DFT results

According to ωB97X-D3(BJ), the gas-phase abstraction WCl6 + GeH3 → WCl5 + GeH3Cl has a reaction entropy ΔS_r (298 K, 1 bar) of 25.4 J/(mol K) and a ZPE correction to ΔH_rxn of 7.7 kJ/mol.
At the ωB97X-D3(BJ) level, the gas-phase ligand-exchange pathway from Ni(tmeda)Cl2 + SiH(CH3)3 to NiH(tmeda)Cl + SiCl(CH3)3 (tmeda: tetramethylethylenediamine) (remark: a ground state's spin is unsure) shows a reaction entropy ΔS_r (298 K, 1 bar) of 8.1 J/(mol K) and a ZPE correction to ΔH_rxn of -4.4 kJ/mol.
According to ωB97X-D3(BJ), the gas-phase abstraction SiH(N(CH3)2)3 + Cl → Si(N(CH3)2)3 + HCl has a reaction entropy ΔS_r (298 K, 1 bar) of 42.0 J/(mol K) and a ZPE correction to ΔH_rxn of -7.6 kJ/mol.
According to ωB97X-D3(BJ), the gas-phase abstraction ReF6 + SiCl3 → ReF5 + SiCl3F has a reaction entropy ΔS_r (298 K, 1 bar) of 1.2 J/(mol K) and a ZPE correction to ΔH_rxn of 4.3 kJ/mol.
According to ωB97X-D3(BJ), the oxidative addition MoI4(g) + H2O(g) → MoH(OH)I4(g) has a reaction entropy ΔS_r (298 K, 1 bar) of -145.3 J/(mol K) and a ZPE correction to ΔH_rxn of 4.3 kJ/mol.
According to ωB97X-D3(BJ), the exchange reaction SiBr4(g) + AlI3(g) → SiBr3I(g) + AlBrI2(g) has a reaction entropy ΔS_r (298 K, 1 bar) of 21.1 J/(mol K) and a ZPE correction to ΔH_rxn of -0.2 kJ/mol.
At the ωB97X-D3(BJ) level, the gas-phase protolysis TaH2Cp2F + HF → TaHCp2F2 + H2 shows a reaction entropy ΔS_r (298 K, 1 bar) of -14.8 J/(mol K) and a ZPE correction to ΔH_rxn of -10.9 kJ/mol.
At the ωB97X-D3(BJ) level, the gas-phase reaction Mo(N(CH3)2)4 + Si(OH)(NH2)3 → Mo(OSi(NH2)3)(N(CH3)2)3 + HN(CH3)2 (second reactant: a molecular model of a silanol on nitride; surface modeled: silicon nitride) (remark: the new group bends back onto the metal, which a surface may not allow) shows a reaction entropy ΔS_r (298 K, 1 bar) of -6.9 J/(mol K) and a ZPE correction to ΔH_rxn of 7.6 kJ/mol.
At the ωB97X-D3(BJ) level, the gas-phase abstraction reaction of Ta(CH3O)5 with NH2 to give Ta(CH3O)4(HCHO) and NH3 shows a reaction entropy ΔS_r (298 K, 1 bar) of 5.3 J/(mol K) and a ZPE correction to ΔH_rxn of 1.8 kJ/mol.
At the ωB97X-D3(BJ) (ωB97X-V for some structures) level, the oxidative addition RuCl4(g) + HI(g) → RuHCl4I(g) (remark: a ground state's spin is unsure; spin-contaminated; a species has a lower, rearranged form) shows a reaction entropy ΔS_r (298 K, 1 bar) of -124.3 J/(mol K) and a ZPE correction to ΔH_rxn of 7.5 kJ/mol.
According to ωB97X-D3(BJ), the gas-phase protolysis Pt(CH3O)(CH3)(cod) + CH3OH → Pt(CH3O)2(cod) + CH4 (cod: 1,5-cyclooctadiene) has a reaction entropy ΔS_r (298 K, 1 bar) of -33.0 J/(mol K) and a ZPE correction to ΔH_rxn of -2.4 kJ/mol.
At the ωB97X-D3(BJ) level, the gas-phase ligand exchange Ga(CH3)3 + Si(CH3)3(N(CH3)2) → Ga(N(CH3)2)(CH3)2 + Si(CH3)4 shows a reaction entropy ΔS_r (298 K, 1 bar) of -28.6 J/(mol K) and a ZPE correction to ΔH_rxn of 3.2 kJ/mol.
At the ωB97X-D3(BJ) level, the gas-phase ligand exchange Al(CH3CH(CH3)O)(CH3)2 + In(CH3)3 → Al(CH3)3 + In(CH3CH(CH3)O)(CH3)2 shows a reaction entropy ΔS_r (298 K, 1 bar) of -18.8 J/(mol K) and a ZPE correction to ΔH_rxn of -1.2 kJ/mol.
At the ωB97X-D3(BJ) level, the exchange reaction Ni(CH2CHCH2)2(g) + Ga(CH3)3(g) → Ni(CH2CHCH2)(CH3)(g) + Ga(CH2CHCH2)(CH3)2(g) shows a reaction entropy ΔS_r (298 K, 1 bar) of 44.1 J/(mol K) and a ZPE correction to ΔH_rxn of -3.3 kJ/mol.
According to ωB97X-D3(BJ), the exchange reaction SnCl2(g) + Ga(CH3)3(g) → Sn(CH3)Cl(g) + Ga(CH3)2Cl(g) has a reaction entropy ΔS_r (298 K, 1 bar) of 7.6 J/(mol K) and a ZPE correction to ΔH_rxn of 1.1 kJ/mol.
According to ωB97X-D3(BJ), the protonolysis reaction SiCl3OH(g) + H2O(g) → SiCl2(OH)2(g) + HCl(g) has a reaction entropy ΔS_r (298 K, 1 bar) of -2.7 J/(mol K) and a ZPE correction to ΔH_rxn of -5.3 kJ/mol.